{"compound": "Al2Se3 analogue of monolayer α-In2Se3", "system": "in a form with sixfold metals and the middle anion off-centre, on its own relaxed lattice", "method": "DFT (PBEsol)", "remark": "not checked against measurements", "relative energy (polar phase set to zero) [meV per 5-atom cell]": -8.57}
{"compound": "In2Se2Te quintuple layer of α-In2Se3 type (Te-In-Se-In-Se from the top)", "system": "the polar form is the one with its fourfold metal below, in the reversed form with its fourfold metal above, on the polar form's lattice", "method": "DFT-LDA", "remark": "not checked against measurements; the gap closes away from the polar form, so it's sensitive to the k-mesh", "relative energy (polar phase set to zero) [meV per 5-atom cell]": 3.40}
{"compound": "an α-In2Se3-type monolayer of In2SeTe2 (Te-In-Se-In-Te from the bottom)", "system": "in a form that is polar, but stacked as AbBaC, on the polar form's lattice", "method": "r2SCAN+rVV10", "remark": "not checked against measurements", "relative energy (polar phase set to zero) [meV per 5-atom cell]": 14.00}
{"compound": "α-In2Se3-type monolayer of AlGaSe2Te with Se-Al-Te-Ga-Se stacking from the bottom", "system": "the polar form is the one with its fourfold metal below, in a form with sixfold metals and the middle anion off-centre, on the polar form's lattice", "method": "DFT-LDA", "remark": "not checked against measurements; rough, as the gap is nearly or fully closed; the gap closes away from the polar form, so it's sensitive to the k-mesh; the polar form is unstable", "relative energy (polar phase set to zero) [meV per 5-atom cell]": -233.36}
{"compound": "Ga2Se2Te quintuple layer of α-In2Se3 type (Te-Ga-Se-Ga-Se from the top)", "system": "the polar form is the one with its fourfold metal below, in a form with sixfold metals and the middle anion centred (AbCaB), on its own relaxed lattice", "method": "DFT (r2SCAN)", "remark": "not checked against measurements; the gap closes away from the polar form, so it's sensitive to the k-mesh", "relative energy (polar phase set to zero) [meV per 5-atom cell]": 491.60}
{"compound": "α-In2Se3-type monolayer of AlInS2Se with S-Al-Se-In-S stacking from the bottom", "system": "the polar form is the one with its fourfold metal below, lowest form kept from a search in a 2×2 cell, on the polar form's lattice, space group Cm", "method": "r2SCAN+rVV10", "remark": "not checked against measurements; only roughly relaxed, and may have returned to the polar or another known form", "relative energy (polar phase set to zero) [meV per 5-atom cell]": 27.00, "size of the electrostatic potential jump across it [V]": 0.13, "thickness d (outermost atomic plane to outermost atomic plane) [Å]": 6.75}
{"compound": "α-In2Se3-type Al2Se2Te QL, atomic order Se-Al-Te-Al-Se (bottom first)", "system": "in a form with sixfold metals and the middle anion off-centre, on its own relaxed lattice", "method": "DFT (r2SCAN)", "remark": "not checked against measurements", "relative energy (polar phase set to zero) [meV per 5-atom cell]": 22.78}
{"compound": "α-In2Se3-type monolayer of AlGaSeTe2 with Te-Al-Se-Ga-Te stacking from the bottom", "system": "the polar form is the one with its fourfold metal below, in a form with sixfold metals and the middle anion centred (AbCaB), on the polar form's lattice", "method": "r2SCAN+rVV10", "remark": "not checked against measurements; the gap closes away from the polar form, so it's sensitive to the k-mesh; the polar form is unstable", "relative energy (polar phase set to zero) [meV per 5-atom cell]": 521.50}